Calculated properties

With r2SCAN+rVV10 + harmonic transition-state theory on rescaled r2SCAN geometries and vibrations, we obtain for migration of the B interstitial in iridium (space group #225) (B2H6/H2 atmosphere at 1 bar per gas, treated as a dilute solid solution with no compound precipitation) (remark: the same calculation in r2SCAN missed its lab check on diffusivities) a log₁₀ of the permeability Φ (atoms m⁻¹ s⁻¹) at 100 °C of -16.1.

With r2SCAN+rVV10 + harmonic transition-state theory on rescaled r2SCAN geometries and vibrations, we obtain for migration of the H interstitial in iridium monosilicide (space group #62) (tunneling neglected, along the fastest direction [010], p(H2) = 1 bar, assuming a dilute solution and no compound formation) (remark: not checked against measurements) a log₁₀ of the permeability Φ (atoms m⁻¹ s⁻¹) at 100 °C of 5.6, a log₁₀ of the permeability Φ (atoms m⁻¹ s⁻¹) at 400 °C of 11.7 and a log₁₀ of the permeability Φ (atoms m⁻¹ s⁻¹) at 800 °C of 14.5.